Task: estimate the r2SCAN result for Sc$_{16}$IrGa$_6$Al$_9$ (Fm$\bar{3}$m).
Answer: modulus of elasticity in shear 39.9 GPa and elastic modulus 103 GPa